DFT results

We ran rev-vdW-DF2 on the reaction CH3N(C)CH2* → CH3NC* + CH2* on Cu(111) (remark: this method missed its lab check; a stray imaginary mode, so a lower structure may lie near) and found that its activation barrier relative to the adsorbed reactant is 1.10 eV.

We ran rev-vdW-DF2 on HCN(ads) → CH(ads) + N(ads) on Rh(111) at a CN precoverage of 2.0 nm⁻² (1.01 nm² cell) (remark: not checked against measurements) and found that its reaction energy with each species adsorbed separately is -0.70 eV.

When the gas-phase dissociation SeH(SMe) → SeH + SMe is calculated with r²SCAN-D4//ωB97X-D3(BJ) (remark: not checked against measurements), the bond dissociation energy (BDE) at 0 K is 2.31 eV.

We ran PBEsol ΔSCF on r²SCAN+rVV10 geometries on a C atom (in C5H13AlO; bonded to 3 H and C; one of 2 alike) of reacted AlMe2(OiPr) (inserted into a surface Ge-Si bond) on Si0.5Ge0.5(100)(2×1) surface with one hydrogen atom bonded to each end of every dimer (coverage 0.82 per nm²) (remark: not checked against measurements; one random arrangement of the alloy; other products may be lower) and found that its ΔEB(C 1s) vs. C bonded to 3 H and C in AlMe2(OiPr)(g) is -0.46 eV.

We ran ωB97M-V//ωB97X-D3(BJ) on CH2 loss from the weakly bound gas-phase complex CHF2CH2⁻ to give CHF2⁻ (parent molecule: 2,2-difluoroethyl radical) (remark: not checked against measurements) and found that its E_diss at 0 K is 5.55 eV.

When the reaction IrH(PF3)4(g) + 9/2 O3(g) → Ir(s) + 4 POF3(g) + 9/2 O2(g) + 1/2 H2O(g) is calculated with ωB97M(2) with measured sublimation enthalpies (remark: the same calculation in ωB97M-V missed its lab check), the heat of reaction at 298 K (ΔH) is -18.32 eV.

We ran HSE06 on r²SCAN geometries on an O atom (bonded to 2 In and 2 Zn; 3.08 Å from the defect) at an O vacancy holding one H (charge -1; as H on metal; the missing O was bonded to 2 Ga and 2 Zn; nearest metals Zn at 1.3 Å, Zn at 1.6 Å, Ga at 2.3 Å, In at 2.8 Å and Ga at 3.2 Å) in amorphous InGaZnO4 (cooled at 3 K/ps) (remark: such values missed their lab check; a learned potential made the glass; it may ionize in a larger cell; metals trap two of the electrons, and in HSE06 such forms are almost never as stable as charge +1; the sign means little, as η is near 1) and found that its nuclear quadrupole coupling constant C_Q of ¹⁷O is -2.75 MHz.

When gaseous Ta(OMe) (name: methoxotantalum) is calculated with binary-encounter-Bethe (BEB) theory on Hartree-Fock orbitals with an ωB97M-V threshold (remark: not checked against measurements; Hartree-Fock's electronic state may differ from DFT's), the total electron-impact ionization cross section Q_ion(50 eV) is 9.99 Å², the total electron-impact ionization cross section Q_ion(70 eV) is 10.2 Å², the total electron-impact ionization cross section Q_ion(100 eV) is 9.67 Å², the total electron-impact ionization cross section Q_ion(200 eV) is 7.55 Å², the total electron-impact ionization cross section Q_ion(500 eV) is 4.42 Å² and the total electron-impact ionization cross section Q_ion(1000 eV) is 2.68 Å².

When rutile TiO2 ((110) film strained 25% of the way to the lattice of WO2, space group Imma, the ideal rutile cell's axes a ≤ b) is calculated with r²SCAN+rVV10 (remark: not checked against measurements), the a-axis lattice constant is 4.631 Å, the length of lattice vector b is 4.631 Å, the lattice constant c is 2.906 Å, the volume per formula unit is 31.15 Å³ and the maximum deviation from 90° of the angles between lattice vectors is 0.7 deg.

We ran PBE0-D3(BJ) on the gas-phase reaction [IrCl(CO)2]2 → 2 IrCl(CO)2 (remark: not checked against measurements) and found that its dissociation enthalpy at 298 K is 217.9 kJ/mol and its molar reaction entropy Δ_rS_m at 298 K and 1 bar is 201 J/(mol K).

We ran PBEsol ΔSCF on r²SCAN+rVV10 geometries on a surface O atom (bonded to 2 H and Hf; donating an H bond to O; 0.4 Å above the adsorbate-free surface's top heavy atom) beside reacted CF3COOH (split into C2F3O2 (on Hf) and H (on O)) on (-111)-oriented monoclinic HfO2 after surface hydroxylation (2.3 × 10¹⁴ terminal and 2.3 × 10¹⁴ bridging OH groups/cm²) (coverage 0.76 per nm²) (remark: its lab check passed, but had no case like this; other products may be lower) and found that its O 1s binding energy (referenced to the vacuum level of the adsorbate-free surface, calibrated to one measured line) is 538.32 eV and its O 1s CLS relative to the substrate component is 2.98 eV.

When the gas-phase dissociative electron attachment e⁻ + VI2 → VI + I⁻ is calculated with PBE0-D3(BJ)//ωB97X-D3(BJ) (remark: not checked against measurements), the thermochemical reaction threshold ΔE(0 K) is 0.31 eV.

When the gas-phase reaction Zn(NEtMe)2 + H2O → Zn(NEtMe)(OH) + HNEtMe is calculated with PBE0-D3(BJ) (remark: not checked against measurements; the saddle lies below the separated products; the reactants first form a complex; the barrier from the reactants' complex may be much higher), the apparent enthalpy barrier of the single step at 298 K, relative to infinitely separated reactants is -32.4 kJ/mol and the entropy of the transition state relative to the separated reactants at 298 K and 1 bar, single step is -157 J/(mol K).

When the Σ29 (520)[001] symmetric tilt grain boundary in fluorite NiSi2 is calculated with r²SCAN (remark: a lower structure may exist; may depend on the cell's size), the radius of the largest interstitial hole, to the nearest nucleus is 2.59 Å.

We ran ωB97X-D3(BJ) on the homogeneous gas reaction RhCl3 + SiCl2 → Rh(SiCl3)Cl2 (bond insertion) (remark: a ground state's spin is unsure) and found that its length of the first reactant's rhodium–chlorine bond undergoing reaction is 2.16 Å, its Rh–Cl Mayer bond order in the first reactant (reacting bond) is 1.09 and its Hirshfeld charge of Rh in the first reactant is 0.47 e.

When an isolated pair of neutral Li and Ta atoms (lowest electronic state found, head-on collision, by centre-of-mass energy) is calculated with scalar-relativistic CCSD(T) (remark: not checked against measurements; lacks spin-orbit coupling, which matters here), the classical turning point at 1 eV is 1.825 Å, the classical turning point at 3 eV is 1.572 Å, the classical turning point at 10 eV is 1.246 Å, the classical turning point at 30 eV is 0.999 Å and the classical turning point at 100 eV is 0.740 Å.